Q: What does PBEsol give for Sc4CoCu3 (space group P4/mmm)?
A: The frequency of the lowest Γ-point optical mode (negative values denote imaginary frequencies) is 74.49 cm⁻¹.

Task: estimate the HSE06 result for Sr4Ru2CoNiSi4 (space group P1) (remark: doubtful: it includes the strain energy of another functional's geometry).
Answer: E − E(I-42m ordering) 7.047 meV atom⁻¹

Task: estimate the HISS result for K3MnCl5 (space group I4/mcm).
Answer: hole effective mass (harmonic mean over directions) 2.577 m0, shear modulus (VRH average) 7.53 GPa, Hill Young's modulus EH 19.16 GPa, elastic constant C11 20.87 GPa, elastic constant C12 7.88 GPa and elastic constant C13 11.53 GPa

Q: What does SevenNet-l3i5+D3(BJ) (machine-learned potential) give for C2H2Cl4 (space group P2_1/c) (pressure: 2 GPa) (remark: without LO-TO splitting)?
A: The ω_max(Γ) is 3141 cm⁻¹.